| Crystal | Symmetry | System | Method | Remark | Result |
|---|---|---|---|---|---|
| ZrSi2 | Cmcm | C migration by the interstitial mechanism, in the slowest direction, along [010] | r2SCAN + harmonic transition-state theory | not checked against measurements; the barrier within one plane is at rougher settings; the barrier for three-dimensional diffusion is at rougher settings; one hop wasn't confirmed by a DFT saddle, so a barrier may be higher; most of the impurity would be trapped at vacancies, so a measured diffusivity would be lower | log10 of the diffusion coefficient in m²/s at 100 °C -27.0; log10 of the diffusion coefficient in m²/s at 400 °C -17.5; log10 of the diffusion coefficient in m²/s at 800 °C -13.1; diffusion E_a (local Arrhenius slope, 400 °C) 1.58 eV; log10 of the diffusion pre-exponential factor D_0 (m²/s) at 400 °C -5.7 |
| ordered Hf0.5Zr0.5O2 | Pc | (N(O) + Ta(Hf)) complex, polar orthorhombic phase, Hf and Zr in alternate (001) planes, charge 0, on the O site with 2 Hf at 2.13 to 2.25 Å and 2 Zr at 2.13 to 2.26 Å, atom: N with 1 Ta at 1.97 Å, 2 Zr at 2.12 to 2.23 Å, 1 Hf at 2.25 Å and 2 O at 2.50 to 2.51 Å, part of the defect | HSE06 ΔSCF on r2SCAN geometries | such values missed their lab check | N 1s XPS chemical shift vs. N on the O site (q = -1) 0.58 eV |
| HF-dosed fluorinated α-Al2O3(0001), 15.3 bridging F/nm² before dosing and 5.8 HF/nm² adsorbed | - | reaction HF(g) → HF(surface, split or whole), 1.37 nm² cell | HSE06//r2SCAN+rVV10 | not checked against measurements; a rebuilt layer, which a real surface needn't reach | ΔE_r averaged over coverage from 0 to this value -0.63 eV; average reaction energy from 4.4 per nm² to this coverage -0.61 eV |
| the reaction CoH(PF3)4(g) + 4 SiH3Cl(g) → CoSi2(s) + 4 PF3(g) + 2 SiCl2(g) + 13/2 H2(g) | - | - | RPBE//rev-vdW-DF2 | this method missed its lab check, putting depositions too far uphill | reaction energy (electronic) 2.74 eV; reaction free energy at 200 °C with each gas at 1 bar -2.60 eV; reaction free energy at 300 °C with each gas at 1 bar -3.59 eV; reaction free energy at 400 °C with each gas at 1 bar -4.58 eV |
| Ga dangling bond with three N back-bonds plus an added H atom near the interface between Si3N4 and the polar faces of GaN | - | 0.6 Å into the GaN from interface 1, the Ga face, (0001), of GaN against Si3N4 | DFT (r2SCAN) | one site in one model; the defect moves or rebonds away from this site; a lower structure may be missing; not checked against measurements | energy to release H into an interstitial site 4.9 Å into GaN, Fermi level at the GaN conduction-band minimum 2.03 eV |
| NbSi2 | P6222 | Al diffusion by exchange with a vacancy, on Si's site, paired with a vacancy of Si | optB86b-vdW on r2SCAN geometries | not checked against measurements | solute–vacancy binding enthalpy at 0 K (positive when the pair is bound) -0.01 eV |
| the reaction IrCp(CO)2* → Ir(cyclo[CCHCHCHCH])(CO)2* + H* on Ir(111) precovered with 5.6 NH per nm² | - | 1.61 nm² cell | RPBE//rev-vdW-DF2 | the layer rearranges into a lower form than its reference; the layer has a lower arrangement that the search missed; counts from the reactant's rearranged layer; the top may be too high, as its layer is in a higher form than the reactant's; the search may have missed a lower arrangement of the layer | activation barrier relative to the adsorbed reactant 1.59 eV |
| bare siloxane-reconstructed α-quartz SiO2(0001) | - | etch step (*O)SiF3 + H2O(g) → *OH + SiF3(OH)(g) (H2O breaking the last Si-O back bond; once the site has reacted with 3 HF), 1.44 nm² cell | HSE06-D3(BJ)//r2SCAN+rVV10 | not checked against measurements | reactant adsorption energy (negative if bound) -0.57 eV; ΔE_rxn with reactants and products at infinite separation 0.19 eV; ΔE_rxn (separated reactants → separated products, best site found) 0.09 eV; energy change on forming the adsorbed products from the separated reactants -0.44 eV; energy required to desorb the volatile reaction product 0.64 eV |
| ordered Ga0.125Al0.875N | Cm | Se(N), an ordered alloy, on the 4b site with 3 Al + 1 Ga neighbours at a mean 1.90 Å | hybrid DFT (HSE06) | a lower state may be missing; this method missed its lab check on levels | emission bandwidth at 300 K for hole capture by a center of charge 0 0.72 eV |
| wurtzite AlN | P63mc | Cd(Al), charge 0, spin 1/2, about C3v symmetry, nucleus: Cd with 4 N at 2.12 to 2.26 Å, part of the defect, 2.26 Å from the atom with the most spin | hybrid DFT (HSE06) | - | integrated spin magnetization in the atom's Voronoi volume 0.052 electrons; s-orbital spin population in the atom's PAW sphere -0.016 electrons; p-projected spin magnetization within the atom's PAW sphere 0.026 electrons; d-orbital spin population in the atom's PAW sphere 0.053 electrons; f-orbital spin population in the atom's PAW sphere 0.003 electrons |
| amorphous multicomponent oxide with In, Ga and Zn cations in a mole ratio of 1:3:2 | - | O atom (bonded to 1 In, 1 Ga and 1 Zn; 3.45 Å from the defect) at an O vacancy holding one H (charge +1; as H on metal; the missing O was bonded to 2 In and 1 Ga; nearest metals In at 1.9 Å, In at 2.1 Å, Ga at 2.8 Å, Zn at 3.3 Å and Ga at 3.4 Å) | DFT (r2SCAN) | not checked against measurements; a learned potential made the glass; without the cell's charged background, about 0.2 eV higher per unit of positive charge; with the core hole its sign may differ | initial-state O 1s core-level binding energy shift relative to the O average in the defect-free film -0.58 eV; initial-state O 1s core-level shift (CLS) from the same atom's binding energy in the pristine structure -0.01 eV |
| amorphous In-Zn mixed oxide with a molar In-to-Zn ratio of 1:3 | - | O atom (bonded to 4 Zn; 3.02 Å from the defect) at an O vacancy (charge 0; the missing O was bonded to 2 In and 1 Zn; nearest metals In at 2.0 Å, In at 2.1 Å, Zn at 2.6 Å, Zn at 2.8 Å and Zn at 3.4 Å) | DFT (r2SCAN) | such values missed their lab check; a learned potential made the glass; it may ionize in a larger cell; the sign means little, as η is near 1 | C_Q(¹⁷O) 1.78 MHz; electric-field-gradient (EFG) asymmetry η 0.90 |
| monolayer of MoS2, with one top S in 16 missing | - | recoil ejection of Mo from the surface, kick along the outward normal to the Mo atom, which has 6 Mo-S bonds to the surface and lies 1.55 Å below the highest atom, 1.40 nm² cell at 0 K | r2SCAN+rVV10 on r2SCAN geometries | not checked against measurements | rigid dissociation energy for loss of neutral Mo (no atoms relaxed) 13.94 eV |
| theta-TaN(0001) terminated by Ta | - | ordered monolayer of the thiol C4H10S (R-SH → RS* + ½ H2, R = butyl) | optB88-vdW on rev-vdW-DF2 geometries | this kind of calculation missed its lab check | most stable coverage by energy per molecule (among 3.84, 4.48 and 5.38) 4.48 molecules/nm² |
| amorphous InGaZnO4 generated with a cooling rate of 3 K/ps | - | Ga atom (bonded to 6 O; 3.31 Å from the defect) at interstitial H (charge -1; as a hydroxyl; nearest metals Ga at 2.4 Å, Zn at 2.4 Å, In at 2.5 Å, In at 2.8 Å and Ga at 3.3 Å) | HSE06 on r2SCAN geometries | such values missed their lab check; a learned potential made the glass; it may ionize in a larger cell; metals trap two of the electrons, and in HSE06 such forms are almost never as stable as charge +1; includes a lasting rearrangement of the glass | NQCC C_Q for Ga-71 10.1 MHz |
| ZrO2:Pr (Pca2₁, 12.5% cation-site substitution, 3.12% of O sites vacant for charge balance) | - | stress-free, one quasi-random Zr28Pr4O62 cell | r2SCAN+rVV10 | the polar phase is strongly distorted | volume per cation 35.00 Å3; average anion off-centering along the polar direction, relative to the fluorite sites 0.175 Å |
| the gas-phase reaction O2 → 2 O | - | - | a collision-limit estimate on CCSD(T)//PBE0-D3(BJ) with Lindemann falloff | not checked against measurements; the program warned about an electronic state | log10 of the upper limit to the rate constant in s⁻¹ at 300 °C in 100 Pa of N2 -36.7 |
| cubic Y2O3 | - | (Ca(Y) + Si(Y)) complex, charge +1, C1 symmetry, local vibrational mode: the 2nd highest of 4, mainly a stretch of O-Si | HSE06 at r2SCAN's lattice | its lab check passed, but had no case like this | harmonic frequency 789 cm^-1 |
| hydroxylated β-Ga2O3(010), with 5.8 terminal OH and 5.8 bridging OH per nm² | - | band of the antisymmetric Ga-O stretch of OH bonded to two Ga (mixed with the Ga-O stretch of OH bonded to Ga; 8 modes per cell), 1.4 nm² cell | rev-vdW-DF2 | such values missed their lab check in r2SCAN+rVV10; less sure, as it couples to atoms that were held | intensity-weighted mean harmonic frequency 568 cm^-1 |
| an extra Ir atom in densified amorphous SiO2 | - | charge 0, mean over cells' lowest sites | r2SCAN+rVV10 on r2SCAN geometries | not checked against measurements; the glass is a bond-switching model | incorporation energy with respect to bulk Ir 4.79 eV; solution energy referenced to the isolated Ir atom -2.79 eV |
| gas-phase dissociative electron attachment e⁻ + VH(OEt)3 → VH(OEt)2 + OEt⁻ | - | - | ωB97M-V//ωB97X-D3(BJ) | not checked against measurements | reaction threshold energy from thermochemistry at 0 K 1.65 eV |
| SiH2I2 adsorbed on hydroxylated bixbyite In2O3(111), with 3.4 bridging OH per nm² | - | coverage 0.56 per nm², reacted: split into SiH2 (on O) and 2 × I (on In), 2 I-Si bonds opened | HSE06-D3//r2SCAN+rVV10 | not checked against measurements; other products may be lower | adsorption energy with surface reaction, referenced to the gas-phase molecule (exothermic negative) -4.10 eV |
| a-Al2O3/a-SiO2 stack | - | O vacancy (charge +2; 2.6 Å into the amorphous Al2O3 from the interface; nearest its centre are O at 1.9 Å, Al at 2.0 Å and O at 2.3 Å) in a stack | PBEsol on HSE06 geometries | atoms' shifts narrowly missed their lab check; one small model of the interface | initial-state O 1s XPS shift produced by the defect at a single atomic site 1.9 Å from its center 1.60 eV; initial-state Al 2p XPS shift produced by the defect at a single atomic site 2.0 Å from its center 2.51 eV; initial-state O 1s XPS shift produced by the defect at a single atomic site 2.3 Å from its center 2.29 eV; initial-state Al 2p XPS shift produced by the defect at a single atomic site 2.4 Å from its center 1.17 eV; initial-state O 1s XPS shift produced by the defect at a single atomic site 2.6 Å from its center 1.63 eV; initial-state O 1s XPS shift produced by the defect at a single atomic site 2.8 Å from its center 1.18 eV |
| ordered Mg0.5Zn0.5O | Pmc21 | Bi(Zn), an ordered alloy | DFT (r2SCAN) | - | number of unpaired electrons in the +3 charge state 0.0; number of unpaired electrons in the +2 charge state 1; number of unpaired electrons in the +1 charge state 0.0; local magnetic moment on the Bi atom in charge state +2, within its PAW sphere 0.07 μ_B |
| wurtzite GaN | - | (Ca(Ga) + F(N)) complex, in its lowest form at each charge | DFT (r2SCAN) | not checked against measurements | Ω_rel for q = -1 with E_F at the valence-band maximum 14.1 Å3; ΔV_rel (q = -1, E_F = E_C) 8.4 Å3; biaxial strain coefficient of the formation energy ((001) plane, tensile strain positive) in charge state -1, Fermi energy at the valence-band maximum -154 meV/%; dE_f/dε for uniaxial stress ∥ [100] (ε > 0 in tension, q = -1, E_F = E_VBM, min. over orientations) -87 meV/%; max. dE_f/dε over orientations (uniaxial stress ∥ [100], tensile ε > 0, q = -1, E_F = E_VBM) -17 meV/% |
| oxygen interstitial (O_i) in a-In-Ga-Zn-O with In:Ga:Zn = 4:1:1 | - | - | HSE06 (relaxed in HSE06) | a learned potential made the glass; not checked against measurements; it may sooner change its charge at most sites; a lower hop is often missed | standard deviation over sites of the lowest single-hop barrier (charge -2, the spare oxide ion moves on) 0.41 eV |
| NbAl3 | I4/mmm | interstitial Cl, most stable site, Cl next to 5 Al and 1 Nb | DFT (r2SCAN) | rough, from a coarse k-mesh | trace of the relaxation volume tensor 25.4 Å3 |
| 3C-GaP | - | (Cd(Ga) + Si(Ga)) complex, charge 0, atom: Si with 4 P at 2.24 to 2.29 Å, part of the defect | PBEsol ΔSCF on r2SCAN geometries | such values missed their lab check; one k-point can split like atoms by about 0.3 eV; the frozen core may make Si's shifts 10 to 20% too large | Si 2p XPS chemical shift vs. Si on the Ga site (q = +1) -0.34 eV |
| Ni2Si | Pnma | Ga migration by the interstitial mechanism, axes b < a < c | DFT (r2SCAN) | - | q_Bader(Ga) at the transition state 0.20 e; magnetic moment of Ga at the transition state 0 μ_B; relaxation volume ΔV_rel at the transition state 22.3 Å3; minimum Ga-Ni distance at the transition state 2.13 Å; minimum Ga-Si distance at the transition state 2.23 Å |
| SiH2I adsorbed on the Si-terminated HfSi(210) surface (b < c < a) | - | - | rev-vdW-DF2 | some starts fell apart, so it may be short-lived | net Bader charge of the adsorbate -0.70 e; adsorption-induced work function shift Δφ for a surface area of 1.07 nm² per adsorbate 0.27 eV; highest-frequency harmonic mode of the adsorbate 2080 cm^-1 |
| near-interface Zn_Hf in an a-HfO2/a-InGaZn4O7 stack | - | 1.0 Å into the amorphous HfO2 from interface 2, at a site bonded to 7 O, Fermi level at the VBM of amorphous InGaZn4O7, against hcp Zn and hcp Hf | HISS | one site in one model; a hybrid's energy for a metal is a doubtful reference; not checked against measurements | ΔE_f, charge state 0 9.86 eV; ΔE_f, charge state -1 12.70 eV |
| amorphous Ga-Zn mixed oxide with a molar Ga-to-Zn ratio of 2:1 | - | Ga atom (bonded to 4 O and 1 H; to 5 O without the defect; 1.90 Å from the defect) at an O vacancy holding one H (charge -1; as H on metal; the missing O was bonded to 2 Ga and 2 Zn; nearest metals Ga at 1.6 Å, Ga at 2.1 Å, Zn at 2.4 Å, Zn at 3.3 Å and Zn at 3.4 Å) | LAK on r2SCAN geometries | such values missed their lab check; a learned potential made the glass; metals trap two of the electrons; includes a lasting rearrangement of the glass | NQCC C_Q for Ga-71 -23.1 MHz |